{"formula": "CrNi2LiO4", "sg": "P2/m", "xc": "r2SCAN+U", "remark": "or more", "electron effective mass in the heaviest direction [m_0]": 50}
{"formula": "ThBi2O3S2", "sg": "P4/nmm", "xc": "r2SCAN+rVV10", "remark": "or more", "electron effective mass in the heaviest direction [m_0]": 50, "highest hole effective mass in any crystal direction [m_0]": 50}
{"formula": "CrTlF4", "sg": "P4/mmm", "xc": "DFT-r2SCAN", "remark": "or more", "electron effective mass in the heaviest direction [m_0]": 50}
{"formula": "MoBTe3", "sg": "P-3m1", "xc": "r2SCAN+D4", "remark": "or more", "electron effective mass in the heaviest direction [m_0]": 50}
{"formula": "LiTiON", "sg": "Pmmn", "xc": "DFT-r2SCAN", "remark": "or more", "electron effective mass in the heaviest direction [m_0]": 50, "highest hole effective mass in any crystal direction [m_0]": 50}
{"formula": "Mg4LuO4N", "sg": "I4/mmm", "xc": "a calculation of effective masses (r2SCAN on HSE06's structure, without spin-orbit coupling)", "remark": "or more", "electron effective mass in the heaviest direction [m_0]": 50, "highest hole effective mass in any crystal direction [m_0]": 50}
{"formula": "Y2GeBr2", "sg": "R-3m", "xc": "r2SCAN+D4", "remark": "or more", "electron effective mass in the heaviest direction [m_0]": 50}
{"formula": "Ba2TaO3N", "sg": "Immm", "xc": "a calculation of effective masses (r2SCAN on HSE06's structure, without spin-orbit coupling)", "remark": "or more", "electron effective mass in the heaviest direction [m_0]": 50}
{"formula": "CsGeIBr2", "sg": "Amm2", "xc": "r2SCAN+rVV10", "electron effective mass in the heaviest direction [m_0]": 1.25, "energy of the next band above the CBM at the same k-point, relative to the CBM [eV]": 0.39, "smallest vertical gap to the next band up among states near the conduction band edge [eV]": 0.31}
{"formula": "NbHfHS4", "sg": "P3m1", "xc": "r2SCAN+D4", "remark": "or more", "electron effective mass in the heaviest direction [m_0]": 50, "highest hole effective mass in any crystal direction [m_0]": 50}
{"formula": "Sr3Sc2O5I2", "sg": "Cmmm", "xc": "r2SCAN+rVV10", "remark": "or more", "electron effective mass in the heaviest direction [m_0]": 50, "highest hole effective mass in any crystal direction [m_0]": 50}
{"formula": "Sn2InI5", "sg": "I4/mcm", "xc": "r2SCAN+rVV10", "remark": "or more", "electron effective mass in the heaviest direction [m_0]": 50}
{"formula": "MoTaSe3Cl", "sg": "P3m1", "xc": "r2SCAN+D4", "remark": "or more", "electron effective mass in the heaviest direction [m_0]": 50, "highest hole effective mass in any crystal direction [m_0]": 50}
{"formula": "Dion–Jacobson Nb3Ba2CsO10", "xc": "DFT-r2SCAN", "remark": "or more", "electron effective mass in the heaviest direction [m_0]": 50, "highest hole effective mass in any crystal direction [m_0]": 50}
{"formula": "Ge2Te3I4", "sg": "R-3m", "xc": "r2SCAN+D4", "remark": "or more", "electron effective mass in the heaviest direction [m_0]": 50, "highest hole effective mass in any crystal direction [m_0]": 50}
{"formula": "MnBr3", "sg": "P-1", "xc": "r2SCAN+rVV10", "remark": "or more", "electron effective mass in the heaviest direction [m_0]": 50}
{"formula": "MoO3", "sg": "C2221", "xc": "r2SCAN+D4", "remark": "or more", "electron effective mass in the heaviest direction [m_0]": 50, "highest hole effective mass in any crystal direction [m_0]": 50}
{"formula": "Si12O23", "sg": "C2", "xc": "DFT-r2SCAN", "remark": "or more", "electron effective mass in the heaviest direction [m_0]": 50, "highest hole effective mass in any crystal direction [m_0]": 50}
{"formula": "ordered Hf0.5Zr0.5Se0.5S2.5", "sg": "Pm", "xc": "r2SCAN+rVV10", "remark": "or more", "electron effective mass in the heaviest direction [m_0]": 50}
{"formula": "CuYAsI", "sg": "P-3m1", "xc": "a calculation of effective masses (r2SCAN on HSE06's structure, without spin-orbit coupling)", "remark": "or more", "electron effective mass in the heaviest direction [m_0]": 50}
{"formula": "Ba2CrSe2Br2", "sg": "I4/mmm", "xc": "r2SCAN+rVV10", "remark": "or more", "electron effective mass in the heaviest direction [m_0]": 50}
{"formula": "Ba2BiPaO6", "sg": "P21/c", "xc": "a calculation of effective masses (r2SCAN on HSE06's structure, without spin-orbit coupling)", "remark": "or more", "electron effective mass in the heaviest direction [m_0]": 50}
{"formula": "CuHfTaS5", "sg": "P21/m", "xc": "r2SCAN+rVV10", "remark": "or more", "electron effective mass in the heaviest direction [m_0]": 50}
{"formula": "SnSr4S5", "sg": "I4/mmm", "xc": "a calculation of effective masses (r2SCAN on HSE06's structure, without spin-orbit coupling)", "remark": "or more", "electron effective mass in the heaviest direction [m_0]": 50, "highest hole effective mass in any crystal direction [m_0]": 50}